Calculated properties

* Ca$_{2}$AlTiSi$_{2}$O$_{9}$F (space group P1): r2SCAN shifted to the HSE06 gap n (λ = 589 nm, E at 19° to a) 1.77, 589 nm refractive index for polarization 25° off the c-axis 1.79, RI at 589 nm (vibration direction 33° from b) 1.81
* BaAs (space group Immm): r2SCAN+rVV10 shifted to the HSE06 gap refractive index along the a axis at 589 nm 2.70, b-axis refractive index at 589 nm 3.34, RI at 589 nm (along c) 2.99
* CdAlCl$_{4}$ (space group P$\bar{1}$): r2SCAN+rVV10 shifted to the HSE06 gap n (λ = 589 nm, E at 48° to a) 1.81, RI at 589 nm (vibration direction 18° from b) 1.82, index of refraction at 589 nm almost perpendicular to the ab-plane 1.95
* NaRuCl$_{6}$ (space group R$\bar{3}$m): r2SCAN+rVV10 shifted to the HSE06 gap n$_{o}$(589 nm) 2.92, RI at 589 nm (along c) 2.79
* CsBa$_{2}$Cr$_{2}$H$_{11}$ (space group I4/mmm): r2SCAN shifted to the HSE06 gap n$_{o}$(589 nm) 1.85, RI at 589 nm (along c) 1.84
* C$_{10}$H$_{11}$F$_{3}$O$_{2}$S (space group P2$_{1}$): r2SCAN+rVV10 shifted to the HSE06 gap b-axis refractive index at 589 nm 1.65, 589 nm refractive index for polarization 51° off the c-axis 1.70, n (λ = 589 nm, E at 39° to a) 1.78
* BaSrMgBi$_{2}$ (space group Cmc2$_{1}$): r2SCAN+rVV10 shifted to the HSE06 gap refractive index along the a axis at 589 nm 4.25, b-axis refractive index at 589 nm 4.30, RI at 589 nm (along c) 4.13
* Ba$_{3}$Sc$_{2}$O$_{5}$I$_{2}$ (space group I4/mmm): r2SCAN shifted to the HSE06 gap+SOC n$_{o}$(589 nm) 2.06, RI at 589 nm (along c) 2.08
* Na$_{5}$NbO$_{5}$ (space group C2/c): r2SCAN shifted to the HSE06 gap b-axis refractive index at 589 nm 1.72, 589 nm refractive index for polarization 33° off the c-axis 1.76, n (λ = 589 nm, E at 49° to a) 1.79
* apatite-type Sr$_{10}$(PO$_{4}$)$_{6}$S: r2SCAN shifted to the HSE06 gap n$_{o}$(589 nm) 1.71, RI at 589 nm (along c) 1.72
* TiBrCl$_{2}$ (space group Amm2): r2SCAN+U+rVV10 shifted to the HSE06 gap refractive index along the a axis at 589 nm 2.22, b-axis refractive index at 589 nm 2.02, RI at 589 nm (along c) 1.97
* Hg2Zn2O2(SO4)2·H2O (space group Pbcm): r2SCAN shifted to the HSE06 gap refractive index along the a axis at 589 nm 1.84, b-axis refractive index at 589 nm 1.84, RI at 589 nm (along c) 1.74
* RaPb$_{3}$Se$_{4}$ (space group Cmmm): r2SCAN+rVV10 shifted to the HSE06 gap refractive index along the a axis at 589 nm 4.38, b-axis refractive index at 589 nm 4.46, RI at 589 nm (along c) 4.41
* Li2NdTmSe4 (space group P2/m): r2SCAN shifted to the HSE06 gap principal refractive index at 589 nm (axis close to the bc-plane normal) 2.57, b-axis refractive index at 589 nm 2.72, 589 nm refractive index for polarization 3° off the c-axis 2.74
* K$_{2}$ReOBr$_{5}$ (space group I4mm): r2SCAN+rVV10 shifted to the HSE06 gap n$_{o}$(589 nm) 2.02, RI at 589 nm (along c) 2.10
* AcBS$_{3}$ (space group Pna2$_{1}$): r2SCAN shifted to the HSE06 gap refractive index along the a axis at 589 nm 2.33, b-axis refractive index at 589 nm 2.43, RI at 589 nm (along c) 2.42
* Ca$_{2}$SnO$_{2}$S$_{2}$ (space group C2/m): r2SCAN shifted to the HSE06 gap n (λ = 589 nm, E at 21° to a) 2.14, 589 nm refractive index for polarization 12° off the c-axis 2.29, b-axis refractive index at 589 nm 2.36
* Fr$_{2}$PdTe$_{2}$ (space group Immm): r2SCAN+rVV10 shifted to the HSE06 gap refractive index along the a axis at 589 nm 5.09, b-axis refractive index at 589 nm 3.23, RI at 589 nm (along c) 2.47
* Se$_{2}$O$_{3}$F$_{2}$ (space group P$\bar{1}$): r2SCAN+rVV10 shifted to the HSE06 gap RI at 589 nm (vibration direction 22° from b) 1.84, n (λ = 589 nm, E at 33° to a) 1.86, 589 nm refractive index for polarization 9° off the c-axis 1.98
* LiPuO$_{2}$(AsO$_{4}$) (space group P$\bar{1}$): r2SCAN shifted to the HSE06 gap RI at 589 nm (vibration direction 25° from b) 1.84, 589 nm refractive index for polarization 36° off the c-axis 1.85, n (λ = 589 nm, E at 47° to a) 1.90
* MgTi2Si4O12 (space group P1): r2SCAN+U shifted to the HSE06 gap 589 nm refractive index for polarization 49° off the c-axis 1.74, RI at 589 nm (other vibration direction at 49° to the c-axis) 1.75, RI at 589 nm (vibration direction 28° from b) 1.77
* K3OsBr2F6 (space group C2/m): r2SCAN shifted to the HSE06 gap 589 nm refractive index for polarization 38° off the c-axis 1.58, n (λ = 589 nm, E at 42° to a) 1.62, b-axis refractive index at 589 nm 1.64
* C$_{8}$H$_{8}$BiCl$_{3}$N$_{4}$ (space group P$\bar{1}$): r2SCAN+rVV10 shifted to the HSE06 gap RI at 589 nm (vibration direction 57° from b) 1.80, n (λ = 589 nm, E at 36° to a) 1.90, RI at 589 nm (vibration direction 40° from b) 2.03
* C20H14Cl2 (space group P21/c): r2SCAN+rVV10 shifted to the HSE06 gap b-axis refractive index at 589 nm 1.83, n (λ = 589 nm, E at 27° to a) 2.06, 589 nm refractive index for polarization 35° off the c-axis 2.37